[r²SCAN] IrO2 [P42/mnm], at 600 K: median free path (heat carriers) = 78 nm, median speed (heat carriers) = 3.5 km/s, median lifetime (heat carriers) = 19 ps
[r²SCAN] MgO4Zn3 [Cm]: isochoric specific heat at 298 K = 0.547 J/(g K)